Calculated properties

We ran r²SCAN on a largely disordered HfPt gate electrode on HfO2 (remark: a learned potential made the glass; this method failed its lab check) and found that its metal gate effective work function is 3.737 eV.
When largely disordered HfMg on amorphous HfO2 with 7 O/nm² between them is calculated with r²SCAN (remark: a learned potential made the glass; this method failed its lab check), the metal gate effective work function is 3.373 eV.
We ran r²SCAN on crystalline WZr on amorphous Al2O3 with 2 O/nm² between them (remark: a learned potential made the glass; this method failed its lab check) and found that its metal gate effective work function is 4.017 eV.
We ran r²SCAN on a crystalline PdZn gate electrode on HfSiO4 (remark: a learned potential made the glass; this method failed its lab check) and found that its metal gate effective work function is 4.792 eV.
When an Ir3Ru gate electrode on ZrO2 is calculated with r²SCAN (remark: a learned potential made the glass; this method failed a lab check: effective work function on HfO₂), the metal gate effective work function is 4.730 eV.
We ran r²SCAN on a Zr3Lu gate electrode on HfO2 (remark: a learned potential made the glass; this method failed a lab check: effective work function on HfO₂) and found that its metal gate effective work function is 3.335 eV.
When a crystalline Nb3Mo gate electrode on HfSiO4, with 7 interfacial O atoms per nm² is calculated with r²SCAN (remark: a learned potential made the glass; this method failed its lab check), the metal gate effective work function is 4.400 eV.
When a crystalline TaAlN2 gate electrode on Al2O3, with 4.5 interfacial O atoms per nm² is calculated with r²SCAN (remark: a learned potential made the glass; this method failed its lab check), the metal gate effective work function is 4.047 eV.
We ran r²SCAN on crystalline HfTiN2 on amorphous HfO2 with 4.5 O/nm² between them (remark: a learned potential made the glass; this method failed its lab check) and found that its metal gate effective work function is 4.325 eV.
We ran r²SCAN on a Ca3Co gate electrode on HfSiO4 (remark: a learned potential made the glass; this method failed a lab check: effective work function on HfO₂) and found that its metal gate effective work function is 3.525 eV.
When crystalline HfMoN2 on amorphous Al2O3 is calculated with r²SCAN (remark: a learned potential made the glass; this method failed its lab check), the metal gate effective work function is 3.382 eV.
When a crystalline NbTaN2 gate electrode on ZrO2 is calculated with r²SCAN (remark: a learned potential made the glass; this method failed its lab check), the metal gate effective work function is 4.644 eV.